Simulation summary

| Crystal | Symmetry | System | Theory | Remark | Result | experimental value |
|---|---|---|---|---|---|---|
| ZrSi2C3 | P63mc | - | GGA-PBEsol | doubtful | average high-frequency dielectric constant 13.77; zero-frequency electronic refractive index (directional average) 3.711 | - |
| LiNaClBr | R3m | (0001) biaxial strain, ε = +1.5% | r²SCAN | - | average high-frequency dielectric constant 2.718 | - |
| ZrNF | F-43m | -0.5% uniaxial strain along [001] | GGA-PBE | - | average high-frequency dielectric constant 6.738 | - |
| c-BN | - | - | LDA | - | average high-frequency dielectric constant 4.581 | electronic permittivity 4.5 (cubic, 300 K) |